Calculated properties

| formula | symmetry | case | functional | remark | average DOS within approximately ±0.4 eV of the Fermi level [states/eV per atom] |
|---|---|---|---|---|---|
| 3R-NbSe2 | R3m | Ta substituting for Nb, 25% Ta | r²SCAN | doubtful: the cells may differ in a second way, such as a distortion that only some of them made, so their differences needn't come from the stated change | 0.638 |
| SrNi2Ga9 | P6/mmm | Cd substituting for Ga (2-fold site), 1 in 18 | PBEsol | - | 0.344 |
| Al3Pt4MgCa2 | P-4m2 | substitutional Zn impurity at the Mg site (Zn_Mg), sublattice concentration 1/4 | r2SCAN+D3(BJ)-ATM+SOC | - | 0.387 |
| Al4N2PAs | R3m | substitutional Hg impurity at the Al site (Hg_Al) (site 4 of 4), sublattice concentration 1/16 | r²SCAN | - | 0.084 |